Calculated properties

- ordered Ga0.4Al0.6As in C2: PET-OMAD-S (machine-learned potential) (remark: without LO-TO splitting) top optical phonon 347 cm⁻¹
- Bi4Sb2S3 in P-3m1, +1.5% biaxial strain in the (0001) plane: r2SCAN+D3(BJ) (remark: without LO-TO splitting) top optical phonon 215 cm⁻¹
- TaNi2Si2 in I4/mmm: vdW-DF2 (remark: without LO-TO splitting) top optical phonon 504 cm⁻¹
- Mo3WO12 in Cm, +2.4% biaxial strain in the (001) plane: PBEsol (remark: without LO-TO splitting) top optical phonon 1000 cm⁻¹
- Cu3As in Pm-3m: PBEsol (remark: without LO-TO splitting) top optical phonon 351 cm⁻¹
- Ta2Te in P4/nmm: r2SCAN+D3(BJ) (remark: without LO-TO splitting) top optical phonon 185 cm⁻¹
- SrBa2SeO6 in Fm-3m: r2SCAN+D3(BJ)-ATM (remark: without LO-TO splitting) top optical phonon 733 cm⁻¹
- Ta3GaC2 in P63/mmc: PBEsol (remark: without LO-TO splitting) top optical phonon 705 cm⁻¹
- AlGaInP3 in Imm2: PBEsol (remark: without LO-TO splitting) top optical phonon 426 cm⁻¹
- ordered MgS0.5Se0.5 in P-4m2, +1.5% biaxial strain in the (100) plane: PBEsol (remark: without LO-TO splitting) top optical phonon 324 cm⁻¹
- Co3N in P-6m2: PBEsol (remark: without LO-TO splitting) top optical phonon 553 cm⁻¹
- Ca4H6BrCl in C2/m: r2SCAN (remark: without LO-TO splitting) top optical phonon 1159 cm⁻¹